| Formula | Case | Method | Remark | Result |
|---|---|---|---|---|
| CH₃CH₂CH(ads) → CH₃CH₂C(ads) + H(ads) on Al-terminated Ni₂Al₃(101̄1) | - | RPBE//rev-vdW-DF2 | - | forward activation barrier from the adsorbed reactant 1.54 eV |
| Cu(CF₃C(O)CC(CF₃)O)(ads) → Cu(ads) + CF₃C(O)CC(CF₃)O(ads) on η2-CuAl(001) (mixed Al/Cu termination, cell axes ordered b < c < a) | - | RPBE//rev-vdW-DF2 | an earlier saddle may be higher | forward activation barrier from the adsorbed reactant 0.19 eV |
| reaction Ni(iPr-dad)2* → Ni(iPr-dad)* + iPr-dad* on Ni/Si-terminated NiSi(111) precovered with 2.6 Si per nm² | 1.54 nm² cell, iPr-dad: 1,4-diisopropyl-1,4-diazabutadiene | rev-vdW-DF2 | this method missed its lab check on clean surfaces' barriers; the saddle has no imaginary mode on a rigid slab; the surface itself rearranges; DFT didn't follow the whole path | forward activation barrier from the adsorbed reactant 0.54 eV; Ea,app (from the gas-phase reactant) -1.26 eV |
| reaction C2H2* → 2 CH* on Ru/Si-terminated CsCl-type RuSi(110) precovered with 14.4 Si per nm² | 0.97 nm² cell | RPBE//rev-vdW-DF2 | the surface itself rearranges; an adsorbed state may be short-lived; the barrier may be too high, as the path starts above the reactants' lowest state | forward activation barrier from the adsorbed reactant 1.92 eV; reverse barrier referenced to the products adsorbed separately 2.95 eV |
| MoBr₄* scission to MoBr₃* + Br* on Si-terminated Mo₃Si (110) precovered by 7.4 Br nm⁻² | 1.35 nm² cell | r2SCAN+rVV10//rev-vdW-DF2 | the same calculation in rev-vdW-DF2 missed its lab check on clean surfaces' barriers | forward activation barrier from the adsorbed reactant 2.45 eV; Ea,app (from the gas-phase reactant) 1.94 eV |
| the reaction IrCp(CO)2* → Ir(CO)2* + (Cp)* on Ir(111) precovered with 5.0 O per nm² | 1.61 nm² cell | r2SCAN+rVV10//rev-vdW-DF2 | the same calculation in rev-vdW-DF2 missed its lab check on clean surfaces' barriers; an adsorbate's ring lies on the surface, and has nearly left its metal; DFT didn't follow the whole path | forward activation barrier from the adsorbed reactant 0.45 eV |
| CH₃CCH₃(ads) → CH₃CCH₂(ads) + H(ads) on Al-terminated NiAl(100) | - | rev-vdW-DF2 | this method missed its lab check | forward activation barrier from the adsorbed reactant 0.96 eV |
| reaction Cu(P(CH3)3)(Cp)* → Cu(Cp)* + P(CH3)3* on Al-terminated θ-CuAl2(001) precovered with 21.9 Cu per nm² | 1.83 nm² cell | r2SCAN+rVV10//rev-vdW-DF2 | the same calculation in rev-vdW-DF2 missed its lab check on clean surfaces' barriers; an adsorbate's ring lies on the surface, and has nearly left its metal; it may split as it lands; the layer has a lower arrangement that the search missed; the layer is metastable | forward activation barrier from the adsorbed reactant 0.14 eV |